Calculated properties

C15 ScNi2
functional: r2SCAN+D4
net magnetic moment: 0.00 μB per atom